Simulation summary

According to HSE, a C(Sr) center in Aurivillius-phase SrBi2Ta2O9 in Cmc21 has a minimum C–O interatomic distance in charge state +2 of 1.26 Å, a distance of the C atom from the lattice site, charge +2 of 1.65 Å, a minimum C–O interatomic distance in charge state 0 of 1.15 Å and a distance of the C atom from the lattice site, charge 0 of 0.65 Å.

According to HSE, a C(Zr) center in ZrSiO4 in I41/amd has a minimum C–O interatomic distance in charge state 0 of 1.28 Å, a distance of the C atom from the lattice site, charge 0 of 1.47 Å, a minimum C–O interatomic distance in charge state -1 of 1.37 Å, a distance of the C atom from the lattice site, charge -1 of 1.17 Å, a minimum C–O interatomic distance in charge state -2 of 1.21 Å and a distance of the C atom from the lattice site, charge -2 of 0.82 Å.